[r2SCAN] K2Ni2Sn(CN)4 (Fmm2): density = 3.15 g/cm³, energy above competing phases = 137 meV/atom, cohesive energy = 5.05 eV/atom
[r2SCAN] SrPtIn₄ (Cmcm): magnetic moment = 0.00 μB per atom